We ran transition-state theory with Eckart tunneling on PW6B95-D3(BJ)//ωB97X-D3(BJ) on HfCl4 + GeH3 → HfCl3 + GeH3Cl (abstraction, gas phase) (remark: not checked against measurements; a lower saddle may exist; strong spin-orbit coupling is left out) and found that its log10 of the rate constant in cm³ molecule⁻¹ s⁻¹ (100 °C, high-pressure limit) is -22.6, its log10 of the rate constant in cm³ molecule⁻¹ s⁻¹ (200 °C, high-pressure limit) is -20.6, its log10 of the rate constant in cm³ molecule⁻¹ s⁻¹ (300 °C, high-pressure limit) is -19.3 and its log10 of the rate constant in cm³ molecule⁻¹ s⁻¹ (400 °C, high-pressure limit) is -18.3.